Computed values

At the r²SCAN level, TlCuF3 [I4/mcm, #140] shows a hull distance of 0.0 meV atom⁻¹, a cohesive energy of 3.63 eV atom⁻¹, a mass per unit volume of 7.50 g/cm^3 and a ΔEf with SOC of -1.871 eV atom⁻¹. According to r²SCAN, Sc6GeS3 [P21/m, #11] has a C46 of 7.0 GPa. At the r²SCAN level, RbAuH4 [C2/c, #15] shows a 4p orbital population per Rb atom (occupied states) of 6.0, a centroid of the occupied Rb 4p PDOS (E_VBM = 0) of -9.03 eV, a 5d orbital population per Au atom (occupied states) of 9.4, a centroid of the occupied Au 5d PDOS (E_VBM = 0) of -2.77 eV, a 1s orbital population per H atom (occupied states) of 1.3 and a centroid of the occupied H 1s PDOS (E_VBM = 0) of -1.67 eV. At the r2SCAN+U level, Zn2CrV3O8 [R-3, #148] shows a bulk-to-shear modulus ratio of 2.67, a P-wave velocity VP of 7.42 km s⁻¹, a shear wave velocity of 3.71 km s⁻¹, a vm of 4.16 km s⁻¹, a Debye temperature (ΘD) of 565 K and a minimum lattice thermal conductivity of 1.7 W m⁻¹ K⁻¹. At the r²SCAN level, Ca2Pd2AgAu5 [P4/mbm, #127] shows a Re(ε) at 633 nm of -5.2 and an imaginary part of the dielectric constant at a wavelength of 633 nm of 10. According to r2SCAN+rVV10, Rb3TlTh2Se6 [C2/m, #12] has a ⟨V_Bader⟩(Rb) of 29.3 Å^3, a ⟨V_Bader⟩(Tl) of 32.3 Å^3, a ⟨V_Bader⟩(Th) of 22.8 Å^3 and a ⟨V_Bader⟩(Se) of 39.8 Å^3. At the r2SCAN+rVV10 level, Y8P3Te4S [R-3m, #166] shows a C11 of 144 GPa, a C12 of 37.1 GPa, a C13 of 53.9 GPa, a C33 of 132 GPa, a C44 of 64.8 GPa and a C14 of -22.4 GPa. According to r2SCAN+U, Sr3Mn2ScO9 [P-3m1, #164] has a 3d orbital population per Mn atom (occupied states) of 4.8, a DOS-weighted average of E − EF over occupied Mn 3d states of -3.81 eV, a 3d orbital population per Sc atom (occupied states) of 1.3, a DOS-weighted average of E − EF over occupied Sc 3d states of -2.88 eV, a 2p orbital population per O atom (occupied states) of 5.1 and a DOS-weighted average of E − EF over occupied O 2p states of -2.21 eV. At the r2SCAN shifted to the HSE06 gap level, Na2NdDyS4 [P2/m, #10] shows a n∞ of 2.23, an ion-clamped dielectric constant of 4.98, a real refractive index (589 nm) of 2.35, a long-wavelength refractive-index anisotropy of 0.123, a double refraction for 589 nm light of 0.154 and an Abbe number of 14. At the r²SCAN level, HfMnPt2 [P4/mmm, #123] shows a Mn–Pt nearest-neighbor distance of 2.78 angstrom and a Hf–Pt nearest-neighbor distance of 2.82 angstrom. According to r2SCAN+U, CrTaO4 [Pbcn, #60] has a largest sphere-integrated spin magnetisation of 2.46 μ_B and an E(best non-AM order) − E(best AM order) of -5.6 meV per magnetic atom. According to r2SCAN+rVV10, TiNb3Te6 [P6322, #182] has an enthalpy of formation of -0.6 eV atom⁻¹. At the r²SCAN level, Ni6InBi [P4/mmm, #123] shows an orbital-resolved DOS at EF for Ni 3d (eV⁻¹ per Ni atom) of 0.70, an orbital-resolved DOS at EF for In 5s (eV⁻¹ per In atom) of 0.045, an orbital-resolved DOS at EF for In 5p (eV⁻¹ per In atom) of 0.045, an orbital-resolved DOS at EF for Bi 6s (eV⁻¹ per Bi atom) of 0.002 and an orbital-resolved DOS at EF for Bi 6p (eV⁻¹ per Bi atom) of 0.10. At the r²SCAN level, Y2CoAu [P4/mmm, #123] shows a reflectance at 450 nm of 41 %, a reflectance at 550 nm of 45 %, a reflectance at 633 nm of 45 % and a reflectance at 650 nm of 45 %. According to r2SCAN shifted to the HSE06 gap+SOC, AcOAt [P4/nmm, #129] has a photon energy hν at the 1 per micron onset of direct absorption of 3.27 eV, a computed absorption threshold measured from the band-gap energy of 0.09 eV, a photon energy hν at the 10 per micron onset of direct absorption of 3.99 eV, an optical absorption coefficient for vertical transitions at a wavelength of 589 nm of 0.00 per μm and a maximum theoretical PV efficiency for a 0.5-micrometer-thick absorber (direct absorption only) of 2.4 %. According to r²SCAN, LiBiHgF6 [P-31c, #163] has a Li–F nearest-neighbor distance of 2.05 angstrom, a Bi–F nearest-neighbor distance of 2.28 angstrom and a Hg–F nearest-neighbor distance of 2.30 angstrom. According to r²SCAN, LaNi9In2 [P4/mbm] has a density of states at the Fermi energy of 0.78 per eV per atom. According to r²SCAN, Nb2V3Pt [P63/mmc, #194] has an ε″ (interband, 3 eV) of 18 and an ε″ (interband, 5 eV) of 12. According to r²SCAN, Ti2NbGa4 [I4/mmm] has a ⟨V_Bader⟩(Ti) of 11.0 Å^3, a ⟨V_Bader⟩(Nb) of 17.7 Å^3 and a ⟨V_Bader⟩(Ga) of 17.8 Å^3. At the r2SCAN+rVV10 level, BaCuVTe3 [Cmcm, #63] shows a 5s orbital population per Te atom (occupied states) of 1.8, a DOS-weighted average of E − EF over occupied Te 5s states of -11.12 eV, a 5p orbital population per Te atom (occupied states) of 4.9 and a DOS-weighted average of E − EF over occupied Te 5p states of -2.75 eV. At the r2SCAN+SOC level, BiFe(BO3)2 [R-3, #148] shows a MAE per unit volume of 0.030 MJ/m³ and a magnetic anisotropy energy (MAE) of 0.021 meV per magnetic atom. At the r2SCAN+U level, ErMnO3 [Pnma, #62] shows a C11 of 255 GPa, a C12 of 162 GPa, a C13 of 112 GPa, a C22 of 294 GPa, a C23 of 129 GPa and a C33 of 284 GPa. At the r2SCAN+rVV10 shifted to the HSE06 gap level, K3Pb2USe6 [C2/m, #12] shows a computed absorption threshold measured from the band-gap energy of 0.22 eV, a photon energy hν at the 10 per micron onset of direct absorption of 2.62 eV, an optical absorption coefficient for vertical transitions at a wavelength of 589 nm of 1.3 per μm and a maximum theoretical PV efficiency for a 0.5-micrometer-thick absorber (direct absorption only) of 18.4 %. At the r²SCAN level, NaTlCd2O4 [I4/mmm, #139] shows an energy separation between the two highest valence bands of 0.12 eV. According to r²SCAN, ErCoH6 [R-3m, #166] (remark: 4f levels left out) has a hull distance of 2 meV atom⁻¹ and a mass per unit volume of 6.78 g/cm^3. According to r²SCAN, Y3S4 [I4/mmm, #139] has a bare plasma frequency ωpl of 3.69 eV, an rms electron group velocity at EF of 7.28 ×10⁵ m/s, a product of electrical resistivity ρ and carrier mean free path λ of 26.8 ×10⁻¹⁶ Ω m², a min. plasma freq. of 3.01 eV, a maximum Drude plasma frequency of 3.98 eV and a resistivity–mean free path product along the best axis of 24.0 ×10⁻¹⁶ Ω m². According to r2SCAN+rVV10, C3H6N4O3 [C2/c, #15] has a computed Eg^dir of 4.79 eV. At the r²SCAN level, Mg3RuPd2In3 [P-62m, #189] shows a color coordinate L* of 81, a colour parameter a* of 2, a yellowness (b*) of 1 and a CIELAB chroma C* of 2. At the r2SCAN+rVV10 level, ordered Ba0.75Sr0.25S [Cmmm, #65] shows a 5p orbital population per Ba atom (occupied states) of 6.0, a centroid of the occupied Ba 5p PDOS (E_VBM = 0) of -11.50 eV, a 3p orbital population per S atom (occupied states) of 5.5 and a centroid of the occupied S 3p PDOS (E_VBM = 0) of -0.84 eV. According to r2SCAN+U, SrZnNi2F8 [Cmmm, #65] has a hull distance of 87 meV atom⁻¹ and a mass per unit volume of 4.47 g/cm^3. At the r2SCAN+U level, RbNpO2(NO3)3 [R-3c, #167] shows a Vzz at the Rb nucleus of -3.29 ×10²¹ V/m², a Rb-site field-gradient asymmetry parameter of 0.04, a modulus of the rubidium nuclear quadrupole coupling e²Qq/h of 10.6 MHz, a highest nuclear quadrupole resonance frequency of rubidium of 5.31 MHz, a Vzz at the N nucleus of 0.77 ×10²¹ V/m² and a N-site field-gradient asymmetry parameter of 0.48. At the r2SCAN+rVV10 level, Fr(NH3)2NH2 [C2221, #20] shows an atomic volume of 11 A^3/atom.